- C6H4BO2Br (C2/c): r2SCAN+rVV10 Pugh's ductility index (B/G) 2.54, longitudinal speed of sound 2.88 km/s, transverse sound velocity 1.46 km/s, mean sound velocity vm 1.64 km/s, Debye temperature TD 216 K, amorphous limit of the lattice thermal conductivity 0.63 W m⁻¹ K⁻¹